First-principles data

monoclinic BaCo(PO4)2 (C2/m) by r2SCAN+U => calculated band gap 0.83 eV
trigonal W2Al (P-3m1) by r2SCAN meta-GGA => W 5d electron count per atom (filled states) 5.1, normalized first moment of the occupied W 5d projected density of states about EF -2.93 eV, Al 3p electron count per atom (filled states) 2.3, normalized first moment of the occupied Al 3p projected density of states about EF -4.25 eV
Y5CuAu4 (P4/mmm) by r2SCAN meta-GGA => hyperbolic window width 0.00 eV, avg. Im ε_inter for λ from 800 to 2500 nm 29
tetragonal LiNbPt6 (P4/mmm) by r2SCAN meta-GGA => niobium 4d density of states at the Fermi energy per eV per niobium atom 0.34, platinum 5d density of states at the Fermi energy per eV per platinum atom 0.75
orthorhombic Y3Co2Ge3 (Cmcm) by r2SCAN meta-GGA (remark: metallic, and in good metals electrons carry most of the heat) => B/G 1.48, longitudinal elastic wave velocity (vl) 5.34 km s⁻¹, vt 3.19 km s⁻¹, average speed of sound 3.53 km s⁻¹, Debye characteristic temperature 393 K, minimum lattice thermal conductivity κ_min 0.91 W/m-K
orthorhombic Fr3RuH7 (Fmm2) by r2SCAN with spin–orbit coupling => magnitude of the valence-band spin splitting 1 meV, spin-orbit-induced spin splitting in the conduction band 0.00 meV
orthorhombic Ca3MgSn2 (Ibam) by r2SCAN shifted to the HSE06 gap => RI at 589 nm (along a) 4.74, index of refraction for b-polarized light (589 nm) 5.58, RI at 589 nm (along c) 3.70
rhombohedral SrCa2Mg9 (R-3m) by r2SCAN meta-GGA (remark: metallic, and in good metals electrons carry most of the heat) => B/G 1.44, longitudinal elastic wave velocity (vl) 5.66 km s⁻¹, vt 3.39 km s⁻¹, average speed of sound 3.75 km s⁻¹, Debye characteristic temperature 368 K, minimum lattice thermal conductivity κ_min 0.75 W/m-K